{"compound": "Co1 Ti1", "space_group": "Pm-3m", "system": "-1.5% equibiaxial strain in (001)", "method": "MEAM (force field)", "volume [Å³ per atom]": 12.3}
{"compound": "Co", "space_group": "Fm-3m", "experimental value": "saturation moment per atom 1.7 μB (fcc, approximate value)", "method": "RPBE", "magnetization M [μB/atom]": 1.66}
{"compound": "ordered Ge₀.₅Si₀.₅S₂", "space_group": "I-4", "system": "+1% equibiaxial strain in (001)", "method": "GLLB-SC", "theoretical direct gap Eg,dir [eV]": 4.264}
{"compound": "LiVNBr", "space_group": "P-6m2", "system": "at 4 GPa", "method": "r2SCAN", "magnetization M [μB/atom]": 0.25}
{"compound": "Mo1 Si6 W2", "space_group": "C222", "system": "-1.2% equibiaxial strain in (100)", "method": "PET-OMAD-S (machine-learned potential)", "lowest optical-branch frequency at the BZ center (negative for an imaginary mode) [cm⁻¹]": 147.8}
{"compound": "GaAlAs2", "space_group": "P3m1", "method": "PBE", "bulk modulus [GPa]": 64}
{"compound": "Al1 Ga2 N4 Y1", "space_group": "I-4m2", "method": "r2SCAN", "volume [Å³ per atom]": 10.8}
{"compound": "Ga1 Se1", "system": "isolated sheet", "method": "HSE06", "E_vac − E_VBM [eV]": 6.30}
{"compound": "Co2NiSn2S2", "space_group": "C2/m", "system": "+2% uniaxial strain along [001]", "method": "RPBE", "electronic DOS in a window of about ±0.2 eV centered on the Fermi energy [states/eV per atom]": 0.758}
{"compound": "Al4 As2 P1 Sb1", "space_group": "Pm", "method": "PET-OMAD-S (machine-learned potential)", "volume [Å³ per atom]": 23.6}
{"compound": "Hf1 Mg2 O6 Si1", "space_group": "R3", "method": "LDA", "theoretical direct gap Eg,dir [eV]": 4.913}
{"compound": "Hf1 N2 Nb1", "space_group": "P-6m2", "method": "PBEsol", "electronic DOS in a window of about ±0.2 eV centered on the Fermi energy [states/eV per atom]": 0.335, "avg. Fermi velocity vF [10⁵ m/s]": 4.728, "G_VRH [GPa]": 177.2, "Hill Young's modulus EH [GPa]": 445.6, "elastic modulus C11 [GPa]": 560.6, "elastic modulus C12 [GPa]": 188.1}